First-principles data

Crystal; Symmetry; Theory; Calculated band gap [eV]
tetragonal Al4 Pd1 Sc5; P4/mmm; HSE12+SOC; 0.00